Calculations on the (110) surface of Ba2AgSb (Fm-3m) (11.8 Å film) with DFT-PBE yield an average distance from each atom to its closest neighbor of 3.526 Å, a slab thickness between the outermost nuclei of 8.761 Å and a minimum interatomic distance of 3.477 Å.

Calculations on the (100) facet of CuMgSe₂ (Pmn2₁) (film thickness 4.0 Å) with DFT-PBEsol yield an average distance from each atom to its closest neighbor of 2.342 Å, a slab thickness between the outermost nuclei of 2.353 Å and a minimum interatomic distance of 2.262 Å.